{"compound": "rhombohedral PbSnBr4", "space_group": "R-3m", "method": "DFT-LDA", "elastic constant C13 [GPa]": 19.41, "elastic constant C33 [GPa]": 28.12, "elastic constant C44 [GPa]": 12.55, "Poisson's ratio from the Hill-averaged bulk and shear moduli": 0.331}
{"compound": "BeCdZnS3", "space_group": "P3m1", "method": "GGA-PBE", "elastic constant C13 [GPa]": 42.31, "elastic constant C33 [GPa]": 147.5, "elastic constant C44 [GPa]": 24.71, "Poisson's ratio from the Hill-averaged bulk and shear moduli": 0.316, "polycrystalline longitudinal sound velocity [km/s]": 5.150, "polycrystalline transverse sound velocity [km/s]": 2.674}
{"compound": "ScInN2", "space_group": "P-3m1", "method": "GGA-PBE", "elastic constant C13 [GPa]": 86.77, "elastic constant C33 [GPa]": 357.0, "elastic constant C44 [GPa]": 98.06, "Poisson's ratio from the Hill-averaged bulk and shear moduli": 0.237, "polycrystalline longitudinal sound velocity [km/s]": 7.223, "polycrystalline transverse sound velocity [km/s]": 4.240}
{"compound": "tetragonal tin diselenide (SnSe2)", "space_group": "I-42d", "method": "GGA-PBE", "elastic constant C13 [GPa]": 11.02, "elastic constant C33 [GPa]": 21.16, "elastic constant C44 [GPa]": 9.27, "Poisson's ratio from the Hill-averaged bulk and shear moduli": 0.248, "polycrystalline longitudinal sound velocity [km/s]": 2.024, "polycrystalline transverse sound velocity [km/s]": 1.172}
{"compound": "tetragonal Ag2AlGaS4", "space_group": "I-4", "method": "GGA-PBEsol", "elastic constant C13 [GPa]": 63.97, "elastic constant C33 [GPa]": 87.00, "elastic constant C44 [GPa]": 26.31, "Poisson's ratio from the Hill-averaged bulk and shear moduli": 0.367, "polycrystalline longitudinal sound velocity [km/s]": 4.824, "polycrystalline transverse sound velocity [km/s]": 2.212}
{"compound": "rhombohedral ordered Sr0.5Ca0.5S", "space_group": "R-3m", "method": "DFT-LDA", "elastic constant C13 [GPa]": 42.44, "elastic constant C33 [GPa]": 103.9, "elastic constant C44 [GPa]": 51.25, "Poisson's ratio from the Hill-averaged bulk and shear moduli": 0.235, "polycrystalline longitudinal sound velocity [km/s]": 5.881, "polycrystalline transverse sound velocity [km/s]": 3.460}
{"compound": "hexagonal KHgSb", "space_group": "P63/mmc", "method": "GGA-PBE", "remark": "doubtful", "elastic constant C13 [GPa]": 5.81, "elastic constant C33 [GPa]": 19.96, "elastic constant C44 [GPa]": 7.10}
{"compound": "CaCuO2", "space_group": "P4/mmm", "method": "GGA-PBE", "elastic constant C13 [GPa]": 27.63, "elastic constant C33 [GPa]": 178.5, "elastic constant C44 [GPa]": 32.46, "Poisson's ratio from the Hill-averaged bulk and shear moduli": 0.279, "polycrystalline longitudinal sound velocity [km/s]": 6.602, "polycrystalline transverse sound velocity [km/s]": 3.653}
{"compound": "tetragonal ordered Hf0.5Zr0.5N", "space_group": "P4/mmm", "method": "r²SCAN", "elastic constant C13 [GPa]": 111.3, "elastic constant C33 [GPa]": 599.8, "elastic constant C44 [GPa]": 128.0, "Poisson's ratio from the Hill-averaged bulk and shear moduli": 0.248, "polycrystalline longitudinal sound velocity [km/s]": 6.900, "polycrystalline transverse sound velocity [km/s]": 3.996}
{"compound": "tetragonal Pb2TiFeO6", "space_group": "P4/mmm", "method": "GGA-PBEsol", "elastic constant C13 [GPa]": 121.5, "elastic constant C33 [GPa]": 298.5, "elastic constant C44 [GPa]": 101.0, "maximum local spin moment [Bohr magnetons]": 2.488, "Poisson's ratio from the Hill-averaged bulk and shear moduli": 0.276, "polycrystalline longitudinal sound velocity [km/s]": 5.774}
{"compound": "KPb2Br5", "space_group": "I4/mcm", "method": "GGA-PBEsol", "elastic constant C13 [GPa]": 10.61, "elastic constant C33 [GPa]": 21.61, "elastic constant C44 [GPa]": 8.88, "Poisson's ratio from the Hill-averaged bulk and shear moduli": 0.263, "polycrystalline longitudinal sound velocity [km/s]": 2.420, "polycrystalline transverse sound velocity [km/s]": 1.372}
{"compound": "PtSeTe", "space_group": "P3m1", "method": "rev-vdW-DF2", "elastic constant C13 [GPa]": 36.63, "elastic constant C33 [GPa]": 52.10, "elastic constant C44 [GPa]": 30.65, "Poisson's ratio from the Hill-averaged bulk and shear moduli": 0.261, "polycrystalline longitudinal sound velocity [km/s]": 3.304, "polycrystalline transverse sound velocity [km/s]": 1.879}
{"compound": "L10 PdPt", "method": "GGA-PBEsol", "elastic constant C13 [GPa]": 215.9, "elastic constant C33 [GPa]": 307.1, "elastic constant C44 [GPa]": 88.94, "Poisson's ratio from the Hill-averaged bulk and shear moduli": 0.370, "polycrystalline longitudinal sound velocity [km/s]": 4.496, "polycrystalline transverse sound velocity [km/s]": 2.041}
{"compound": "trigonal InScNP", "space_group": "P3m1", "method": "GGA-PBE", "elastic constant C13 [GPa]": 55.23, "elastic constant C33 [GPa]": 133.2, "elastic constant C44 [GPa]": 21.99}
{"compound": "WC-type molybdenum phosphide", "method": "GGA-PBEsol", "elastic constant C13 [GPa]": 167.8, "elastic constant C33 [GPa]": 517.3, "elastic constant C44 [GPa]": 183.8, "Poisson's ratio from the Hill-averaged bulk and shear moduli": 0.246, "polycrystalline longitudinal sound velocity [km/s]": 7.617, "polycrystalline transverse sound velocity [km/s]": 4.422}
{"compound": "rhombohedral ordered Ga0.5Al0.5P", "space_group": "R3m", "method": "r²SCAN", "elastic constant C13 [GPa]": 42.59, "elastic constant C33 [GPa]": 185.0, "elastic constant C44 [GPa]": 48.82, "Poisson's ratio from the Hill-averaged bulk and shear moduli": 0.245, "empirically predicted hardness HV [GPa]": 8.338, "polycrystalline longitudinal sound velocity [km/s]": 7.108}